Calculated properties

tetragonal TiRh2Al (I4/mmm, no. 139), neutral Va_Ti, 32-atom cell by r²SCAN+SOC => average DOS within approximately ±0.4 eV of the Fermi level 0.386 states/eV per atom
triclinic Ca3Ni3Ga8 (P-1, no. 2), Zn_Ga (7-fold site), 1 in 16 by hybrid DFT (HSE06) => average DOS within approximately ±0.4 eV of the Fermi level 0.268 states/eV per atom